compound; space group; method; incompressibility [GPa]
hexagonal Ni2ZrGe; P63/mmc; DFT-r2SCAN; 176
cubic Mg8Au6Al; Pm-3m; DFT-r2SCAN; 82
Zr4Ni2N; Fd-3m; DFT-PBEsol; 162
monoclinic CsMo3O9; C2/m; DFT-r2SCAN; 40